{"formula": "the gas-phase protolysis IrCl3 + (CH3)2NNH2 → Ir(CH3N(CH3)NH)Cl2 + HCl", "xc": "PW6B95-D3(BJ)//ωB97X-D3(BJ)", "remark": "the same calculation in ωB97M-V missed its lab check on activation energies; strong spin-orbit coupling is left out", "enthalpic barrier at 298 K from infinitely separated reactants along the triplet reaction path [kJ/mol]": -63.1}
{"formula": "monoclinic ZrO2", "sg": "P21/c", "case": "In on Zr's site, charge +1, spin 1, about C1 symmetry, nucleus: In with 6 O at 2.08 to 2.34 Å, part of the defect, 2.21 Å from the atom with the most spin", "xc": "HSE", "remark": "a lower, rearranged state exists", "C_Q(¹¹⁵In) [MHz]": 131, "η_EFG": 0.87, "net spin within the atom's Voronoi cell [electrons]": -0.003, "l = 0 projected spin population in the atom's PAW sphere [electrons]": -0.008, "spin-up minus spin-down p occupation in the atom's PAW sphere [electrons]": -0.008, "d-orbital spin population in the atom's PAW sphere [electrons]": 0.006}
{"formula": "ordered Mg₀.₅Zn₀.₅O", "sg": "No. 26", "case": "interstitial Ru (Ruᵢ), an ordered alloy", "xc": "DD-RSH-CAM", "remark": "a lower state may be missing; less sure for a partly filled d or f shell; a charge may not be stable; an unsure finite-size correction; the host's gap may be too wide; this method missed its lab check", "(+5/+4) thermodynamic transition level above the valence band edge [eV]": 0.21, "(+5/+4) thermodynamic transition level below the conduction band edge [eV]": 5.52}
{"formula": "amorphous oxide with a metal composition of In:Ga:Zn = 3:2:1", "case": "O atom (bonded to 2 In, 1 Ga and 1 Zn at 1.91 to 2.37 Å), defect-free, quenched sample 7", "xc": "LAK on r2SCAN geometries", "remark": "such values missed their lab check; a learned potential made the glass", "oxygen-17 quadrupolar coupling C_Q [MHz]": -2.98}
{"formula": "amorphous oxide with a metal composition of In:Ga:Zn = 2:1:3", "case": "O atom (bonded to 1 In and 4 Zn; 3.10 Å from the defect) at an O vacancy (charge 0; the missing O was bonded to 2 In and 1 Zn; nearest metals In at 2.0 Å, Zn at 2.3 Å, In at 2.6 Å, Zn at 2.6 Å and In at 3.0 Å)", "xc": "LAK on r2SCAN geometries", "remark": "such values missed their lab check; a learned potential made the glass; it may ionize in a larger cell", "oxygen-17 quadrupolar coupling C_Q [MHz]": -1.63}
{"formula": "the second transition state in the aqueous cleavage of the Zr-O bond of Zr(OSiH3)2(OH)-OSiH3 (a cluster model of a silicate of Zr) by HF2⁻", "case": "3 further explicit waters, etchant at 1 mol/L, a path on which the metal first binds the new group; at this point: Zr-F forms and Zr-O breaks", "xc": "B3LYP-D4/C-PCM", "d(Zr–O) for the bond to the leaving group [angstrom]": 2.039, "magnitude of the unstable-mode frequency [cm^-1]": 117, "bond-forming Zr–F distance [angstrom]": 2.650, "forming bond–leaving group bond angle [deg]": 78}
{"formula": "reaction (CH₃)₃CNH₂* → (CH₃)₃CNH* + H* on Mo(110) with 1.1 toluene per nm² preadsorbed", "case": "1.75 nm² cell", "xc": "harmonic transition-state theory on rev-vdW-DF2", "remark": "this method missed its lab check on clean surfaces' barriers; any barrier to entering the layer is left out; may be too fast, as any rise to the separated fragments isn't counted", "common logarithm of the reaction probability per surface collision from the gas phase at 300 °C, layer blocking not included": 0.0}
{"formula": "protolytic elimination of HF from HfF₃I + HI to form HfF₂I₂ in the gas phase", "xc": "PBE0-D3(BJ)//ωB97X-D3(BJ)", "remark": "the same calculation in ωB97M-V missed its lab check on activation energies; the saddle lies below the separated products", "298 K activation enthalpy for the singlet channel measured from the separated-reactant asymptote [kJ/mol]": 24.1}
{"formula": "CuCl2(001)", "case": "reaction Cu* + 2 Cl* + dmpe(g) → Cu vacancy + CuCl2(dmpe)(g) (dmpe = 1,2-bis(dimethylphosphino)ethane) at a top Cu atom (originally bonded to 4 Cl), 1.67 nm² cell", "xc": "rev-vdW-DF2//r2SCAN+rVV10", "remark": "not checked against measurements; a lower magnetic state may exist; its electronic state is in doubt", "energy change of the overall reaction per etched atom [eV]": 0.78}
{"formula": "Ir", "sg": "Fm-3m", "case": "cleavage through a sheet of Rh on Ir sites in the (111) plane, 3.91 Rh per nm² or 1 per 4 primitive cells of the plane, neutral cell, cut between atomic planes 2.22 Å apart", "xc": "r2SCAN+rVV10 on r2SCAN geometries", "remark": "the same calculation in r2SCAN missed its lab check", "change in relaxed cleavage energy per rhodium atom (energy of segregation from the crystal to the cleaved surface, negative means embrittlement) [eV]": -0.05, "relative shift of the relaxed separation work from the pure-crystal value [%]": -0.5}
{"formula": "otherwise H-terminated Ge(001)-(2×1)", "case": "reaction SiHCl3(g) → SiHCl2* + Cl* (dissociative adsorption; SiHCl2 goes to the Ge atom and Cl to the Sn atom) at the two atoms of one dimer (bare Ge and bare Sn), 2.56 nm² cell", "xc": "transition-state theory on HSE06-D3(BJ)//r2SCAN+rVV10", "remark": "r2SCAN+rVV10 missed its lab check on barriers", "lg(r/s⁻¹) per free surface site, gas → TS, 1 Torr, 300 °C": 0.1, "lg(r/s⁻¹) per free surface site, gas → TS, 1 Torr, 400 °C": 0.2, "lg(r/s⁻¹) per free surface site, gas → TS, 1 Torr, 500 °C": 0.4, "log10(k/s⁻¹) from the adsorbed state at 300 °C": 6.1, "log10(k/s⁻¹) from the adsorbed state at 400 °C": 6.9, "log10(k/s⁻¹) from the adsorbed state at 500 °C": 7.5}
{"formula": "one V atom on free-standing monolayer 1H-MoSe2 with O in place of one Se of the upper face", "xc": "RPBE on r2SCAN+rVV10 geometries", "remark": "the same calculation in r2SCAN+rVV10 missed its lab check", "energy at the top of the pass-through barrier, relative to the atom far from the sheet [eV]": -0.25, "energy of the penetration transition state referenced to the adatom on the pristine sheet [eV]": 1.30}
{"formula": "H-terminated GaP(001)-(2×2)", "case": "neutral Te atom on P's site, one H on each dimer, 1.18 nm² cell", "xc": "r2SCAN+rVV10", "⟨d(Te–host)⟩ for Te in atomic layer 3 [angstrom]": 2.71, "average tellurium–host bond distance in the fifth atomic layer [angstrom]": 2.66, "mean length of the Te atom's bonds to the host (in the seventh atomic layer) [Å]": 2.67, "⟨d(Te–host)⟩, layer 9 [angstrom]": 2.65}
{"formula": "gaseous AlCl", "case": "name: aluminium monochloride", "xc": "binary-encounter-Bethe (BEB) theory on G0W0 levels//ωB97X-D3(BJ)", "remark": "not checked against measurements", "σ_ion (total, electron impact, 70 eV) [Å²]": 7.07, "σ_ion (total, electron impact, 100 eV) [Å²]": 6.47, "σ_ion (total, electron impact, 200 eV) [Å²]": 4.71, "σ_ion (total, electron impact, 500 eV) [Å²]": 2.59, "σ_ion (total, electron impact, 1000 eV) [Å²]": 1.52}
{"formula": "ordered Hf₀.₅Zr₀.₅O₂", "sg": "No. 7", "case": "Y–C complex (YZr–CO), polar orthorhombic phase, Hf and Zr in alternate (001) planes, charge +1, on the O site with 2 Zr at 2.04 to 2.16 Å and 1 Hf at 2.13 Å, atom: Y with 7 O at 2.20 to 2.84 Å and 1 C at 2.60 Å, part of the defect", "xc": "HSE06 ΔSCF on r2SCAN geometries", "remark": "such values missed their lab check, which had only other elements", "Y 3d BE shift referenced to the yttrium-on-hafnium defect with charge -1 [eV]": 0.84}
{"formula": "polar orthorhombic (Pca21) ZrO2 with Tb on 18.8% of the cation sites and compensating vacancies on 4.69% of the O sites", "case": "stress-free, one quasi-random Zr26Tb6O61 cell, single domain, axis 1 the long one and 3 along the polarization as counted from fluorite", "xc": "r2SCAN+rVV10", "remark": "not checked against measurements; the polar phase is strongly distorted; a more distorted form of the stress-free polar phase is lower", "elastic tensor component C44 [GPa]": 65, "elastic tensor component C55 [GPa]": 56, "elastic tensor component C66 [GPa]": 73}
{"formula": "AlRh", "sg": "No. 221", "case": "Cd dissolved, rich limits set by the pure elements or spontaneous vacancies, ignoring other compounds", "xc": "PBEsol on r2SCAN geometries", "remark": "the same calculation in r2SCAN missed its lab check; may not be converged with the cell's size; this route is in doubt", "Rh-rich equilibrium activation enthalpy of diffusion via V_Rh, with its most stable site as the zero of energy [eV]": 9.04, "activation energy for Rh-vacancy-mediated diffusion at equilibrium under Al-rich conditions, referenced to the most stable site [eV]": 3.26}
{"formula": "hexagonal BN", "case": "B monovacancy (VB), at the measured lattice, charge 0, spin 1/2, about C2v symmetry, nucleus: B with 3 N at 1.40 to 1.45 Å, 1.4 Å from the atom with the most spin, mean of 2 alike", "xc": "r2SCAN on HSE06 geometries", "remark": "may be spin-contaminated; in a test radical the isotropic part was over 25% off the all-electron value", "¹¹B isotropic HFCC [MHz]": -15.8, "axial part b of the boron-11 hyperfine tensor (where A∥ = a + 2b) [MHz]": 6.91}
{"formula": "amorphous In-Zn-O with In:Zn = 1:3", "case": "O atom (bonded to 1 In and 3 Zn; 2.76 Å from the defect) at two interstitial H from a split H2 (charge 0; as one H on metal and a hydroxyl; the metals nearest to either H are Zn at 1.6 Å, Zn at 1.7 Å, Zn at 2.5 Å, Zn at 2.5 Å and In at 2.7 Å)", "xc": "HSE06 on r2SCAN geometries", "remark": "such values missed their lab check; a learned potential made the glass; includes a lasting rearrangement of the glass", "oxygen-17 quadrupolar coupling C_Q [MHz]": 3.67}
{"formula": "Bi₃SbTe₆", "sg": "No. 166", "case": "Si-for-Te substitution (SiTe), an ordered alloy, on the 6c site with 3 Bi neighbours at a mean 3.07 Å", "xc": "r2SCAN+rVV10 with HSE06 band edges", "remark": "this method missed its lab check", "lowest stable net charge [e]": -2}
{"formula": "zinc-blende GaAs", "sg": "F-43m", "case": "Si on As's site next to a vacancy of As, charge +1, spin 1/2, about Cs symmetry, nucleus: Ga with 3 As at 2.40 Å, 4.34 Å from the atom with the most spin, mean of 2 alike", "xc": "r2SCAN on HSE06 geometries", "remark": "this charge is never the stable one", "net spin within the atom's Voronoi cell [electrons]": 0.082}
{"formula": "wurtzite GaN", "sg": "P63mc", "case": "Cd on Ga's site next to Sn on Ga's site, charge +1, spin 1/2, about Cs symmetry, nucleus: N with 3 Ga at 1.95 Å and 1 Cd at 2.25 Å, with the most spin", "xc": "DD-PBE0 on HSE06 geometries", "¹⁴N Fermi contact hyperfine constant [MHz]": 17.1, "¹⁴N anisotropic hyperfine constant b (A∥ = a + 2b) [MHz]": 24.5, "e²Qq/h (¹⁴N) [MHz]": 3.32, "net spin within the atom's Voronoi cell [electrons]": 0.504}
{"formula": "Se_S in free-standing puckered monolayer GeS", "xc": "HSE", "remark": "depends on the cell's size; the defect holds the carrier little better than the perfect sheet does; the carrier is lower when delocalised; such values missed their lab check", "(+1/0) thermodynamic transition level above the valence band edge [eV]": -0.41, "(+1/0) thermodynamic transition level below the conduction band edge [eV]": 2.86, "charge-state transition energy E(+1/0) on the absolute vacuum scale [eV]": -6.00}
{"formula": "CoSi", "sg": "No. 198", "case": "site-exchange disorder, long-range order parameter 0.75, where 1 is ordered and 0 random, begun with parallel moments", "xc": "r2SCAN on PBEsol geometries", "remark": "this functional tends to overestimate metals' moments", "site-averaged absolute magnetic moment [μ_B]": 0.18, "maximum absolute atomic magnetic moment [μ_B]": 1.77}
{"formula": "amorphous In-Ga oxide (In:Ga = 1:5)", "case": "O atom (bonded to 3 Ga; 2.58 Å from the defect) at interstitial H (charge -1; as H on metal; nearest metals Ga at 1.5 Å, Ga at 2.2 Å, Ga at 2.6 Å, Ga at 3.2 Å and Ga at 3.3 Å)", "xc": "HSE06 on r2SCAN geometries", "remark": "such values missed their lab check; a learned potential made the glass; usually not the lowest form at this charge", "oxygen-17 quadrupolar coupling C_Q [MHz]": -4.59}
{"formula": "Si", "case": "S–Bi complex (SSi–BiSi), net spin 0 μB at charge +1 and 1 μB at charge 0", "xc": "HISS", "remark": "it has rearranged away from the named sites; such values missed their lab check", "relaxation energy in charge state +1, from the equilibrium geometry of charge state 0 [eV]": 0.03, "Huang–Rhys S of the final charge state +1 after a vertical transition at the geometry of charge state 0": 1.1, "effective phonon energy ħΩ in charge state +1, along the +1/0 configuration coordinate [meV]": 32, "relaxation energy in charge state 0, from the equilibrium geometry of charge state +1 [eV]": 0.03, "Huang–Rhys S of the final charge state 0 after a vertical transition at the geometry of charge state +1": 0.97, "effective phonon energy ħΩ in charge state 0, along the +1/0 configuration coordinate [meV]": 30}
{"formula": "amorphous In-Zn-O with In:Zn = 2:1", "case": "O atom (bonded to 3 In and 1 Zn; 2.25 Å from the defect) at interstitial H (charge -1; as H on metal; nearest metals In at 1.7 Å, Zn at 1.8 Å, In at 2.1 Å, In at 3.3 Å and In at 3.4 Å)", "xc": "HSE06 on r2SCAN geometries", "remark": "such values missed their lab check; a learned potential made the glass; usually not the lowest form at this charge", "oxygen-17 quadrupolar coupling C_Q [MHz]": 1.53}
{"formula": "vacuum-separated ZrO₂ (001) slab containing 6 cation layers and constructed from the monoclinic structure (space group P21/c)", "case": "2×1 cell, bare, doped with 1 Ti for Zr per 54 Å² cell, dopants in the second cation layer", "xc": "one-shot HSE06 on r2SCAN+rVV10 orbitals and geometries", "remark": "not checked against measurements; the k-mesh can miss a band edge", "dopant-side surface ionization potential [eV]": 8.87, "energy from the valence band maximum to the vacuum level at the far face [eV]": 8.84, "electron affinity of the surface near the dopants [eV]": 3.66, "electron affinity E_ea of the film face away from the dopants [eV]": 3.63, "theoretical bandgap energy (counting any surface states) [eV]": 5.21}
{"formula": "bare monoclinic HfO₂(1̄11)", "case": "reaction ZnEt2 → ZnEt* + Et* (dissociative adsorption), 1.31 nm² cell", "xc": "RPBE//r2SCAN+rVV10", "remark": "not checked against measurements", "adsorption energy E_ads of the reactant (negative = exothermic) [eV]": 0.52, "reaction energy relative to the separated reactants [eV]": 0.61, "E_product − E_separated reactants at the lowest-energy site found [eV]": 0.61}
{"formula": "vacant O site with 2 N occupying 2 adjacent O sites, near the amorphous HfO₂/amorphous In₃GaZn₂O₈ interface", "case": "0.1 Å into the amorphous HfO2 from interface 1", "xc": "HSE", "remark": "one site in one model; shallow levels aren't counted; involves a charge at which two N have bonded as N2 or its anion; the defect moves or rebonds away from this site; includes a wider rearrangement of the stack", "stable charge state at the VBM of amorphous In₃GaZn₂O₈ [e]": 6}
{"formula": "amorphous oxide with a metal composition of In:Ga:Zn = 3:1:1", "case": "In atom (bonded to 5 O at 2.06 to 2.28 Å), defect-free, quenched sample 6", "xc": "r2SCAN with semicore states", "remark": "such values missed their lab check, which had only other elements; a learned potential made the glass", "C_Q(¹¹⁵In) [MHz]": -328}
{"formula": "initially bare hexagonal La2O3(0001), after replacing 1.7 O per nm² by 2 Cl each", "case": "removal of one surface atom as LaCl3(g), 1.20 nm² cell", "xc": "HSE06//r2SCAN+rVV10", "remark": "not checked against measurements; an upper bound", "ΔE_rem (minimum over sites found, any ligands supplied by the surface) [eV]": 5.90}